First-principles data

YInGaSn (Pmmm) by r²SCAN → mean Bader basin volume (Y) 16.6 Å³, mean Bader basin volume (In) 24.9 Å³, mean Bader basin volume (Ga) 23.2 Å³, mean Bader basin volume (Sn) 28.4 Å³
Ti2Ni (I4/mcm) by r²SCAN → reflectance (450 nm) 51 %, reflectance (550 nm) 54 %, reflectance (633 nm) 56 %, reflectance (650 nm) 56 %
Ni4Cu3Ge (Pmma) by r²SCAN → reflectance (450 nm) 52 %, reflectance (550 nm) 58 %, reflectance (633 nm) 63 %, reflectance (650 nm) 64 %
Tl2Mn3F8 (C2/m) by r²SCAN+U → energy above hull 56 meV/atom, density 5.24 g/cm³, formation energy with spin-orbit coupling -2.580 eV/atom